BaCaOSe (P4/mmm, tetragonal) (at 3 GPa) was studied in DFT-LDA, where its theoretical minimum vertical band gap equals 1.484 eV.